Formula & Space group & System & Method & Result \\
\hline
HfZr$_{4}$O$_{10}$ & R-3m & external pressure of 20 GPa & DFT-r2SCAN & hole effective mass (harmonic mean over directions) 0.711 m_0 \\
Hg$_{2}$Zn$_{2}$S$_{3}$Se & P3m1 & - & Stillinger-Weber (force field) & elastic stiffness c44 24.38 GPa; ν$_{VRH}$ 0.345; polycrystalline longitudinal elastic wave velocity v$_{l}$ 4.204 km s⁻¹; aggregate shear-wave velocity V$_{S}$ 2.045 km s⁻¹; Debye temperature (elastic) 240.5 K \\
LiNaClBr & R3m & -1.5% equibiaxial strain in (0001) & LDA (VWN) & computed E$_{gap}$ 4.1 eV \\
PtPb$_{2}$ & P31m & - & r2SCAN+D3(BJ) & cell volume per atom 25 Å^3/atom \\